Simulation summary

r²SCAN predicts that NdCoGa (space group Pnma) has an elongation of the equilibrium shape of 1.21, a flatness of the equilibrium shape of 1.03, a share of the equilibrium shape on its main form of face of 49 %, a mean surface energy of the equilibrium shape of 1.13 J/m², a formation energy of a 5 nm particle of -0.210 eV per atom and a sphericity of the equilibrium shape of 0.91. r²SCAN predicts that Ni₁₁SiY (space group C2/m) has an elongation of the equilibrium shape of 1.02, a flatness of the equilibrium shape of 1.02, a share of the equilibrium shape on its main form of face of 16 %, a mean surface energy of the equilibrium shape of 2.14 J/m², a formation energy of a 5 nm particle of -0.043 eV per atom and a sphericity of the equilibrium shape of 0.97.